First-principles data

| Compound | Symmetry | System | Theory | Remark | Result | lab value |
|---|---|---|---|---|---|---|
| thallium oxychloride | Pmmn | - | r2SCAN meta-GGA | - | formation energy -0.83 eV per atom | - |
| OsCeSi | P4/nmm | - | r2SCAN meta-GGA | - | crystal density 9.71 g/cc; E_compound − E_competing phases -39 meV/atom; cohesive energy (E_coh) 6.29 eV per atom; DOS at the Fermi level 0.94 per eV per atom | - |
| MoCrSr2O6 | I4/m | - | r2SCAN+U | - | formation energy -2.73 eV per atom | - |
| Fe2Cs3I2Cl7 | C2/m | - | r2SCAN+U+rVV10 | - | crystal density 3.82 g/cc; E_compound − E_competing phases 88 meV/atom | - |
| NiTaRbAs2 | I-4m2 | - | r2SCAN+rVV10 | - | volume per atom 22.9 Å3/atom | - |
| Zn4N2ICl | Pc | - | DFT (PBE) | - | formation energy -0.34 eV per atom | - |
| YbLiAs | P-62m | no spin | r2SCAN meta-GGA | - | crystal density 7.02 g/cc; cohesive energy (E_coh) 3.36 eV per atom; DOS at the Fermi level 0.12 per eV per atom | - |
| InBr | Pm-3m | - | a fit to the RPA's screening (on r2SCAN's bands) | - | inverse screening length 1.16 Å⁻¹ | - |
| KRbCl | P4/nmm | - | r2SCAN+rVV10 | - | formation energy -1.46 eV per atom | - |
| SnAgLa | P6_3mc | - | r2SCAN meta-GGA | - | shear modulus of elasticity 37 GPa; Young's modulus 93 GPa | - |
| FeNi2SbO6 | R3 | - | r2SCAN+U | - | formation energy -1.51 eV per atom | - |
| VAgCaO4 | Imma | - | r2SCAN+U | - | net magnetization 0.00 μB per atom | - |
| FeCuI4 | I-42m | - | r2SCAN+rVV10 | - | volume per atom 34.3 Å3/atom | - |
| BeNiW2Si2 | Cmcm | - | r2SCAN meta-GGA | - | net magnetization 0.00 μB per atom | - |
| TiCa2GeO6 | R-3 | - | HSE06 hybrid DFT | - | formation energy -2.80 eV per atom | - |
| mercuric oxide | I4/m | - | r2SCAN+rVV10 | - | crystal density 9.93 g/cc; E_compound − E_competing phases 98 meV/atom; cohesive energy (E_coh) 2.15 eV per atom | HgO (Pnma): density = 11.14 g/cm³ (298 K); HgO (rhombic, Pnma): cohesive energy = 2.0619 eV per atom (0 K) |
| OsInCa2O6 | P2_1/c | - | r2SCAN meta-GGA | - | formation energy -2.25 eV per atom | - |
| Pt3Mn | P6_3/mmc | - | r2SCAN meta-GGA | - | crystal density 17.65 g/cc; E_compound − E_competing phases 72 meV/atom; cohesive energy (E_coh) 5.51 eV per atom; DOS at the Fermi level 0.83 per eV per atom | - |
| ZrH2Si2O5 | C2 | - | HSE06 hybrid DFT | - | calculated smallest direct gap 6.94 eV | - |
| BeBO3 | P2/c | - | DFT (PBE) | - | max. atomic moment 0.69 Bohr magnetons; volume magnetization μ_0M 0.25 T; magnitude of the spin polarisation P at the Fermi energy 99 % | - |
| MnO | I4cm | - | r2SCAN+U | - | net magnetization 0.00 μB per atom | - |
| NiAs-type barium oxide | P6_3/mmc | - | DD-r2SCANH with spin-orbit coupling | - | minimum direct energy gap less the fundamental gap with the dielectric-dependent hybrid DD-r²SCANH 0.00 eV | - |
| iron(II,III) oxide | I4_1/amd | - | HSE06 hybrid DFT | - | E_g^HSE06 0.65 eV | - |
| YLuF6 | P2_1/m | ion: F, by: vacancy | the learned potential PET-MAD (on structures that it relaxed and DFT didn't) | - | activation energy for F vacancy hopping (machine-learned force field) 0.16 eV; MLIP migration energy for three-dimensional vacancy-mediated F diffusion 0.36 eV | - |
| AuICl | I-42d | - | HSE06 hybrid DFT | - | calculated band gap 0.94 eV | - |
| RhMn3 | C222_1 | - | r2SCAN meta-GGA | - | crystal density 7.91 g/cc; E_compound − E_competing phases 95 meV/atom; cohesive energy (E_coh) 4.02 eV per atom; DOS at the Fermi level 0.58 per eV per atom | - |
| spinel tricobalt tetrasulfide | - | - | r2SCAN meta-GGA | - | calculated smallest direct gap 0.62 eV | - |
| NaAuIn2 | Cmcm | - | r2SCAN meta-GGA | - | calculated band gap 0.00 eV | - |
| TiAgTe2 | P-3m1 | - | optB86b-vdW | the magnetic order is undecided | max. atomic moment 0.82 Bohr magnetons; volume magnetization μ_0M 0.12 T; magnitude of the spin polarisation P at the Fermi energy 63 %; energy advantage of parallel spin alignment over the best alternative arrangement -2 meV per magnetic atom | - |
| Zn2Be3Ni7 | P4/mmm | - | r2SCAN meta-GGA | - | shear modulus of elasticity 91 GPa; Young's modulus 237 GPa | - |
| Ag4K3O8 | Cmmm | - | r2SCAN meta-GGA | - | crystal density 4.44 g/cc; E_compound − E_competing phases 69 meV/atom; cohesive energy (E_coh) 3.03 eV per atom; DOS at the Fermi level 0.35 per eV per atom | - |
| NiLiAsO4 | Imma | element: Li | r2SCAN meta-GGA | - | E_hull after complete Li extraction 149 meV/atom | - |